First-principles data

| Compound | System | Functional | Remark | C_Q(¹⁷O) [MHz] |
|---|---|---|---|---|
| InGaZnO4 with an amorphous structure | O atom (bonded to 2 In and 2 Zn at 1.97 to 2.19 Å), non-defective cell, melt-quench realization 1 | r2SCAN with semicore states | such values missed their lab check; a learned potential made the glass | -2.94 |